First-principles data

3C-SiC (space group F-43m), (110) surface, 9.3 Å film, hydrogen-capped
functional: PET-MAD-S 1.6+D3(BJ) (machine-learned potential)
surface energy referenced to the bulk and molecular H2: 0.271 J m-2

Pb3S2Se (space group I4/mmm)
functional: PBEsol
cell volume per atom: 26.7 Å³ per atom